HSE06 hybrid DFT predicts that Bi₂Fe₄SO₈ in #6 (pair in the close arrangement) (remark: not the ground state) has a theoretical largest spacing between adjacent energy levels near the Fermi level of 1.774 eV, a theoretical gap between the highest occupied and lowest unoccupied levels of 1.774 eV, a total spin moment ms of the cell of 32 μ_B and a largest atomic spin magnetic moment of 4.216 μ_B.

DFT-LDA gives the (001) surface of MgHfSb in P4/nmm (22.0 Å film) a theoretical band gap of 0.0 eV.

HSE06 hybrid DFT gives W₃Mo (100) in #129 (4.7 Å slab) a theoretical band gap of 0.0 eV.

SevenNet-0 (machine-learned potential) predicts that Ti₂Ag₅ (110) in #139 (4.1 Å slab) has a surface energy of 1.1 J/m2.

r2SCAN meta-GGA gives Hf₃Zr₅O₄ in #44 a crystal density of 9.244 g/cm^3, a ⟨dNN⟩ of 2.193 Å, a lattice constant a of 6.554 Å, a b of 7.661 Å, a c of 7.552 Å and a mean bond length at the Zr site for 3-fold coordination of 2.274 Å.

HSE06 hybrid DFT gives CsAgCdTe₂ in #119 a theoretical smallest direct gap of 1.774 eV.

HISS predicts that RhCoZnSn (110) in #216 (4.3 Å slab) (remark: doubtful) has a work function φ of 4.5 eV.

SevenNet-l3i5+D3(BJ) (machine-learned potential) predicts that Rb2PtC6N6 in P-31m has a C44 of 8.69 GPa, a Poisson's ratio (Hill) of 0.362, a longitudinal sound velocity vl (polycrystalline) of 3.004 km s⁻¹, a transverse acoustic velocity vT in polycrystalline form of 1.397 km s⁻¹ and a Debye temperature ΘD from the average sound velocity of 164.1 K.